First-principles data

r2SCAN+rVV10 gives the reaction Ru(tmm)(CO)3 → C7H5O3Ru* + H* (by C-H scission; Ru(tmm)(CO)3 = tricarbonyl(trimethylenemethane)ruthenium) at a full inhibitor layer of pyridine (bound by pyridine → C5H4N* + ½ H2; 4.6 per nm²) on pristine Mo(110) (cell footprint 1.54 nm²) (remark: not checked against measurements) an energy of the transition state with respect to the separated reactants of 1.92 eV, a surface reaction barrier starting from the adsorbed state of 2.43 eV, a shift of the transition-state energy by the inhibitor, inhibited less uninhibited surface, each at its best site of 7.11 eV and a reaction energy from the separated reactants to the adsorbed products of 0.69 eV.